Simulation summary

Mn substituting for Fe (site 2 of 2) in 6H-BaFeO3 [P63/mmc] (1 in 6) was studied in r2SCAN, where its lattice constant a equals 5.637 Å, its lattice constant c equals 13.70 Å, its mean distance from the doped site to its 6 nearest neighbours equals 1.915 Å and its change in volume per atom equals 0.687 %.
Within r2SCAN, Sb_In (site 1 of 2) in monoclinic In₃Ga₂Te₅ [C2/m] (doped with 16.7% antimony) is found to have a lattice constant a of 14.23 Å, a lattice constant b of 4.336 Å, a lattice constant c of 10.63 Å, a mean distance from the doped site to its 6 nearest neighbours of 3.092 Å and a change in volume per atom of 0.970 %.
Within r2SCAN, monoclinic Ga₅As₄Sb [Cm] is found to have a lattice constant a of 7.048 Å, a lattice constant b of 4.082 Å and a lattice constant c of 16.81 Å.
Within r2SCAN, Bi_Li in ferroelectric LiTaO₃ [R3c] (doped with 25% bismuth) is found to have a lattice constant a of 5.218 Å, a lattice constant c of 14.43 Å, a mean distance from the doped site to its 6 nearest neighbours of 2.610 Å and a change in volume per atom of 7.881 %.
Within r2SCAN, Zn_Cd (3-fold site) in rhombohedral Cd₂InSbO₆ [R3] (1/6 substitution) is found to have a lattice constant a of 5.506 Å, a lattice constant c of 14.20 Å, a mean distance from the doped site to its 3 nearest neighbours of 2.058 Å and a change in volume per atom of -1.339 %.
Fe substituting for Ir (next to 12 Ir) in Ir3Co [P-6m2] (1 in 27) was studied in r2SCAN, where its lattice constant a equals 2.698 Å, its lattice constant c equals 8.568 Å, its mean distance from the doped site to its 12 nearest neighbours equals 2.696 Å and its change in volume per atom equals -0.378 %.
Ga_Ge in tetragonal NbNiGe [I4/mmm] (1/10 substitution) was studied in r2SCAN, where its lattice constant a equals 3.632 Å, its lattice constant c equals 12.97 Å, its mean distance from the doped site to its 9 nearest neighbours equals 2.553 Å and its change in volume per atom equals 0.020 %.
Sb_Te (site 1 of 4) in monoclinic PtSTe [Pm] (1/8 substitution) was studied in r2SCAN+D3(BJ), where its lattice constant a equals 6.593 Å, its lattice constant b equals 3.798 Å, its lattice constant c equals 10.26 Å, its mean distance from the doped site to its 3 nearest neighbours equals 2.649 Å and its change in volume per atom equals -2.060 %.
Within r2SCAN, Hg_Al (site 2 of 2) in triclinic In₅Al₂As₇ [P1] (1/4 substitution) is found to have a lattice constant a of 4.244 Å, a lattice constant b of 7.343 Å, a lattice constant c of 12.79 Å, a mean distance from the doped site to its 4 nearest neighbours of 2.630 Å and a change in volume per atom of 1.492 %.
orthorhombic TiWGe₂Si₂ [F222] was studied in r2SCAN, where its lattice constant a equals 4.740 Å, its lattice constant b equals 8.555 Å, its lattice constant c equals 8.634 Å, its density equals 8.216 g/cm³, its mean distance to the nearest neighbour equals 2.539 Å and its mean distance from W to its 10 nearest neighbours equals 2.718 Å.
tetragonal Ag₃Cu [P4/nmm] was studied in r2SCAN, where its lattice constant a equals 2.871 Å, its lattice constant c equals 15.36 Å, its density equals 10.16 g/cm³, its mean distance to the nearest neighbour equals 2.724 Å and its shortest distance between two atoms equals 2.462 Å.
NaAgGa2S4 [I-4] was studied in r2SCAN, where its lattice constant a equals 5.982 Å and its lattice constant c equals 9.913 Å.